Calculated properties

NaY2ScS4 (#12) (under uniaxial strain of +1.5% in the [010] direction) was studied in DFT (PBE), where its unit-cell edge length a equals 12.69 angstrom, its cell length b equals 3.930 angstrom, its lattice parameter c equals 6.745 angstrom, its ρ_calc equals 3.755 g/cc, its mean nearest-neighbour distance equals 2.701 angstrom and its distance from sodium to the closest atom in its first coordination shell equals 2.752 angstrom.
Within DFT (PBE), CdZnS2 (#156) is found to have a unit-cell edge length a of 4.007 angstrom, a lattice parameter c of 19.87 angstrom, a ρ_calc of 4.363 g/cc, a mean nearest-neighbour distance of 2.420 angstrom, a distance from sulfur to the closest atom in its first coordination shell of 2.347 angstrom and a longest center-to-vertex distance in the S coordination polyhedron of 2.554 angstrom.